First-principles data

formula & system & functional & remark & vacuum-level shift ΔE_vac from the unmodified surface, with the slab-interior potential as reference [eV] \\
\hline
restructured clean β-Ga2O3(010) after a surface uptake of 7.3 HCl nm⁻² & cell area 1.37 nm² & RPBE//r²SCAN+rVV10 & a rebuilt layer, which a real surface needn't reach & 0.22 \\
bromine-modified α-Al2O3(0001) (2.9 O/nm² of the bare surface replaced, each by 2 Br) & cell area 1.37 nm² & HSE06//r²SCAN+rVV10 & a rebuilt layer, which a real surface needn't reach & 3.15 \\
rearranged m-HfO2(001) slab with HBr adsorbed on the bare surface at an areal density of 5.7 nm⁻² & cell area 1.05 nm² & rev-vdW-DF2//r²SCAN+rVV10 & a rebuilt layer, which a real surface needn't reach & 0.00 \\
AlN(10-10) slab with 3.2 HBr per nm² adsorbed on its originally bare surface & cell area 0.93 nm² & r²SCAN+rVV10 & - & 1.09 \\
a-Si3N4 with mixed NH2/NH termination (restructured, 1.7 NH2 groups/nm² exchanged for Br) & cell area 1.16 nm² & rev-vdW-DF2//r²SCAN+rVV10 & one patch of a glass that a learned potential made & 0.58 \\
fluorinated wurtzite ZnO(0001) (5.6 bridging F/nm²) after substitution of 2.8 O/nm² by 2 F each & cell area 1.08 nm² & HSE06//r²SCAN+rVV10 & a rebuilt layer, which a real surface needn't reach; the polar slab has an unscreened field & 0.61 \\
initially bare anatase TiO2(101), after replacing 3.4 O per nm² by 2 F each & 1.16 nm² cell & RPBE//r²SCAN+rVV10 & - & 1.30 \\
mixed H/I-terminated Si(100)-(2×1), made from the one-H-per-dimer-atom surface by replacing 3.4 H per nm² with I & cell area 1.18 nm² & rev-vdW-DF2//r²SCAN+rVV10 & r2SCAN+rVV10 missed its lab check on level shifts & 0.47 \\
α-cristobalite SiO2(101) with 4.9 single silanols per nm², after replacing 1.2 OH per nm² by Cl & 1.63 nm² cell & r²SCAN+rVV10 & - & 0.14 \\
Si0.5Ge0.5(100)-(2×1), one H per dimer atom, with 4.9 H per nm² then replaced by I & cell area 1.23 nm² & RPBE//r²SCAN+rVV10 & one random arrangement of the alloy; r2SCAN+rVV10 missed its lab check on level shifts & 0.66 \\
GaN(0001) with every outermost Ga singly capped (OH:H2O = 3:1), after adsorptive uptake of 1.0 HCl nm⁻² & cell area 1.05 nm² & RPBE//r²SCAN+rVV10 & the polar slab has an unscreened field; the starting surface has a lower form & 0.38 \\
clean p(2×2)-reconstructed Ge(100) surface with asymmetric (buckled) dimers after uptake of 15.6 F atoms/nm² & cell area 1.28 nm² & r²SCAN+rVV10 & a rebuilt layer, which a real surface needn't reach; this method missed its lab check on level shifts & 2.60 \\
single-layer MoS2 after substitution of 2.9 S/nm² by O & cell area 1.40 nm² & HSE06//r²SCAN+rVV10 & - & 0.33 \\
initially clean amorphous InGaZnO4 after adsorption of 7.7 HCl/nm² & cell area 1.16 nm² & RPBE//r²SCAN+rVV10 & a rebuilt layer, which a real surface needn't reach; one patch of a glass that a learned potential made & 0.08 \\
GaAs(110) slab with 8.9 HF per nm² adsorbed on its originally bare surface & cell area 1.35 nm² & RPBE//r²SCAN+rVV10 & r2SCAN+rVV10 missed its lab check on level shifts & 1.03 \\